First-principles data

At the PBEsol level, Ba2AuP (barium gold phosphide) (Fm-3m) (remark: without LO-TO splitting) shows a highest zone-center phonon frequency of 145 cm-1.
At the PBEsol level, 2H-aluminium phosphide (under 0.5 GPa) shows a volume of 20.3 Å³/atom.
According to PET-OMAD-S (machine-learned potential), palladium monogermanide (PdGe) (P213) (remark: without LO-TO splitting) has a highest zone-center phonon frequency of 191 cm-1.
At the PBEsol+DMFT level, Nb2Ta (C2/m) (+1% uniaxial strain along [100]) shows a largest lasting moment of a d shell in the paramagnet of 0.139 μB, a largest instantaneous moment of a d shell of 1.738 μB and a mass enhancement of the quasiparticles of 1.080.
At the HSE06+D3(BJ) level, Bi2SSeTe (P21/m) shows a calculated smallest direct gap of 1.039 eV and a hole mass (harmonic mean over directions) of 0.218 m_e.
According to LDA, Zr3As4 (zirconium arsenide) (I-43d) has a calculated band gap of 0.00 eV.
At the HSE06 level, CoNi3Cu2 (P2/m) shows a density of states within about 0.2 eV of the Fermi level of 0.296 states/eV per atom, a spin polarisation near the Fermi level of -21.91 % and a largest spin moment on one atom of 2.270 μB.
According to PBEsol, ordered Ga0.75Al0.25P0.75Sb0.25 (Cm) has a formation energy of -0.33 eV/atom.
At the PET-OMAD-S (machine-learned potential) level, NaCaP (P-62m) (remark: without LO-TO splitting) shows a highest zone-center phonon frequency of 290 cm-1.
According to HISS, SrRuFeB2 (strontium ruthenium iron boride) (I-4m2) has a volume of 15.9 Å³/atom.
According to HSE06, Sc2PBi (P63/mmc) (remark: without LO-TO splitting) has a highest zone-center phonon frequency of 293 cm-1.
According to LC-ωPBE, YTlSSe (P-6m2) (uniaxially strained by -3.6% along [0001]) has a calculated band gap of 5.91 eV.
At the r2SCAN level, RbTlCuAuI4 (C2) (uniaxially strained by +0.5% along [100]) shows a volume of 40.0 Å³/atom.
According to r²SCAN+D3(BJ), VSSe (P3m1) has a density of states within about 0.4 eV of the Fermi level of 0.251 states/eV per atom, a spin polarisation near the Fermi level of -25.15 % and a largest spin moment on one atom of 1.048 μB.
According to SevenNet-0 (machine-learned potential), Na2HgSiS3Se (Cm) has a formation energy of -0.74 eV/atom.
At the PBEsol level, AlTaO4 (P2/c) shows a formation energy of -2.99 eV/atom.